Calculated properties

rev-vdW-DF2 run on substitutional C atom in the topmost atomic layer of the stepped Rh(211) surface, C relaxes off the site (remark: this method missed its lab check on pure metals) finished: substitutional defect formation energy (μ_C from gaseous CH4 minus 2 H2, μ_Rh from bulk solid Rh) = 1.38 eV, solute segregation energy (zero at the corresponding site 4.5 Å deep, negative where this site is more stable) = -2.13 eV
r²SCAN+rVV10 on rescaled rev-vdW-DF2 geometries run on one Ti atom filling a single Ni vacancy 4.0 Å beneath the Ni/Si-terminated (111) facet of NiSi, axes b < a < c (remark: the same calculation in rev-vdW-DF2 missed its lab check on pure metals) finished: energy to replace one nickel atom with titanium, using solid titanium and ferromagnetic solid nickel as reservoirs = 1.28 eV
BEEF-vdW on rescaled rev-vdW-DF2 geometries run on Sb_Ti defect 1.8 Å beneath the Si-terminated (111) surface of C54-TiSi2, axes a < b < c, Sb relaxes off the site (remark: the same calculation in rev-vdW-DF2 missed its lab check on pure metals; the clean surface is partly reconstructed) finished: substitution energy of Sb for Ti (Sb referenced to gas-phase SbH3 minus 3/2 H2, Ti to solid Ti) = 1.53 eV, solute segregation energy (zero at the corresponding site 4.7 Å deep, negative where this site is more stable) = -2.28 eV
rev-vdW-DF2 run on B in place of one Co atom 3.8 Å below the Si-terminated CoSi2(111) surface (remark: this method missed its lab check on pure metals; the thin clean slab is slightly more stable with its upper planes slid) finished: substitution energy of B for Co (B referenced to gas-phase BH3 minus 3/2 H2, Co to ferromagnetic bulk Co) = 0.60 eV
RPBE on rescaled rev-vdW-DF2 geometries run on single Pt_Ru defect on a site 0.8 Å under the stepped (10-15) surface of Ru (remark: the same calculation in rev-vdW-DF2 missed its lab check on pure metals) finished: formation energy of substitutional Pt on the Ru site (referenced to the elemental solids) = -0.52 eV, solute segregation energy (zero at the corresponding site 3.9 Å deep, negative where this site is more stable) = -0.51 eV
BEEF-vdW on rescaled rev-vdW-DF2 geometries run on Si-terminated (112) slab of tetragonal MoSi2 with B substituted at one Si site 2.5 Å below the surface (remark: the same calculation in rev-vdW-DF2 missed its lab check on pure metals) finished: substitution energy of B for Si (B referenced to gas-phase BH3 minus 3/2 H2, Si to solid Si) = 0.22 eV, solute segregation energy (zero at the corresponding site 4.4 Å deep, negative where this site is more stable) = -0.71 eV
rev-vdW-DF2 run on N_Ir in Ir(111) (site depth 4.4 Å), N relaxes off the site (remark: this method missed its lab check on pure metals) finished: substitution energy of N for Ir (N referenced to gas-phase NH3 minus 3/2 H2, Ir to solid Ir) = 4.51 eV
r²SCAN+rVV10 on rescaled rev-vdW-DF2 geometries run on As in place of one Co atom in the top plane of the ferromagnetic Co(0001) surface (remark: the same calculation in rev-vdW-DF2 missed its lab check on pure metals) finished: substitution energy of As for Co (As referenced to gas-phase AsH3 minus 3/2 H2, Co to ferromagnetic bulk Co) = -2.16 eV, solute segregation energy (zero at the corresponding site 4.0 Å deep, negative where this site is more stable) = -1.63 eV